{"compound": "tetragonal PtNiSi", "space_group": "P4/nmm", "method": "r²SCAN", "unit cell dimension a [Å]": 3.555, "c-axis lattice parameter [Å]": 5.999}
{"compound": "monoclinic Cu₂HgSiS₃Te", "space_group": "Cm", "system": "Ga at the Si position (Ga_Si), 1 in 4", "method": "r²SCAN", "unit cell dimension a [Å]": 8.030, "b lattice parameter [Å]": 7.924, "c-axis lattice parameter [Å]": 6.644, "mean dopant–neighbour distance over the 3 closest atoms [Å]": 2.287, "atomic volume change ΔΩ/Ω_0 [%]": 0.719}
{"compound": "hexagonal YGaO₃", "space_group": "P6₃cm", "system": "Re at the Ga position (Re_Ga), 1 in 6", "method": "r²SCAN", "unit cell dimension a [Å]": 6.088, "c-axis lattice parameter [Å]": 11.67, "mean dopant–neighbour distance over the 5 closest atoms [Å]": 2.113, "atomic volume change ΔΩ/Ω_0 [%]": 1.865}
{"compound": "monoclinic FeMo₃B₄", "space_group": "Pm", "method": "GGA-PBEsol", "unit cell dimension a [Å]": 4.439, "b lattice parameter [Å]": 3.012, "c-axis lattice parameter [Å]": 5.794, "mass density [g/cc]": 8.298, "nearest-neighbor distance averaged over all atoms [Å]": 2.023, "average bond length from Fe to its 7 closest atoms [Å]": 2.238}
{"compound": "La4Ni3O8", "space_group": "I4/mmm", "system": "Ru substituting for Ni (site 1 of 2), 1 in 6", "method": "r²SCAN", "unit cell dimension a [Å]": 3.992, "c-axis lattice parameter [Å]": 26.06, "mean dopant–neighbour distance over the 4 closest atoms [Å]": 2.025, "atomic volume change ΔΩ/Ω_0 [%]": 2.127}
{"compound": "monoclinic LiRuPb₂O₆", "space_group": "P2₁/c", "system": "Cl at the O position (Cl_O) (site 3 of 3), 1 in 24", "method": "r²SCAN", "unit cell dimension a [Å]": 5.574, "b lattice parameter [Å]": 5.636, "c-axis lattice parameter [Å]": 9.731, "average distance from the dopant atom to the nearest neighboring atom [Å]": 2.400, "atomic volume change ΔΩ/Ω_0 [%]": 4.545}
{"compound": "monoclinic KLiZnTe₂", "space_group": "C2/m", "method": "GGA-PBEsol", "unit cell dimension a [Å]": 14.18, "b lattice parameter [Å]": 4.384, "c-axis lattice parameter [Å]": 10.92, "mass density [g/cc]": 4.235, "nearest-neighbor distance averaged over all atoms [Å]": 2.824, "lattice parameter β (conventional cell) [deg]": 122.1}
{"compound": "alpha-tellurium(IV) oxide", "space_group": "P4₁2₁2", "system": "P at the O position (P_O), 12.5% P", "method": "r²SCAN", "unit cell dimension a [Å]": 4.959, "c-axis lattice parameter [Å]": 7.981, "mean dopant–neighbour distance over the 2 closest atoms [Å]": 2.575, "atomic volume change ΔΩ/Ω_0 [%]": 7.884}
{"compound": "monoclinic Y₄GaAsS₂", "space_group": "P2/m", "system": "Cl at the S position (Cl_S) (site 2 of 2), 1 in 8", "method": "r²SCAN", "unit cell dimension a [Å]": 7.039, "b lattice parameter [Å]": 3.983, "c-axis lattice parameter [Å]": 7.080, "mean dopant–neighbour distance over the 6 closest atoms [Å]": 2.961, "atomic volume change ΔΩ/Ω_0 [%]": 0.574}
{"compound": "orthorhombic HfTiGe₂O₈", "space_group": "Pmmm", "method": "HSE", "unit cell dimension a [Å]": 2.969, "b lattice parameter [Å]": 6.442, "c-axis lattice parameter [Å]": 6.525}
{"compound": "hexagonal tantalum diboride", "system": "W at the Ta position (W_Ta), 1 in 8", "method": "r²SCAN", "unit cell dimension a [Å]": 3.086, "c-axis lattice parameter [Å]": 3.306, "mean dopant–neighbour distance over the 12 closest atoms [Å]": 2.426, "atomic volume change ΔΩ/Ω_0 [%]": -0.568}
{"compound": "hexagonal UCo₄B", "space_group": "P6/mmm", "system": "La at the U position (La_U) (18-fold site), 1 in 6", "method": "GGA-PBEsol", "remark": "doubtful", "unit cell dimension a [Å]": 4.835, "c-axis lattice parameter [Å]": 6.836, "mean dopant–neighbour distance over the 18 closest atoms [Å]": 2.868, "atomic volume change ΔΩ/Ω_0 [%]": 1.296}
{"compound": "CoCu", "space_group": "P3m1", "method": "r²SCAN", "unit cell dimension a [Å]": 2.497, "c-axis lattice parameter [Å]": 16.46}
{"compound": "Ca2MgCu3As4", "space_group": "C222", "system": "Co substituting for Cu (4-fold site), 1 in 9", "method": "r²SCAN", "unit cell dimension a [Å]": 5.977, "b lattice parameter [Å]": 6.012, "c-axis lattice parameter [Å]": 10.37, "mean dopant–neighbour distance over the 4 closest atoms [Å]": 2.568, "atomic volume change ΔΩ/Ω_0 [%]": -0.138}
{"compound": "trigonal CsMgTlCl₆", "space_group": "P312", "method": "HSE", "unit cell dimension a [Å]": 6.684, "c-axis lattice parameter [Å]": 7.837, "mass density [g/cc]": 3.145, "nearest-neighbor distance averaged over all atoms [Å]": 2.640, "minimum nearest-neighbour distance [Å]": 2.521}
{"compound": "tetragonal Co₄PtNi₁₅", "space_group": "P4/mmm", "method": "GGA-PBEsol", "unit cell dimension a [Å]": 3.498, "c-axis lattice parameter [Å]": 17.44}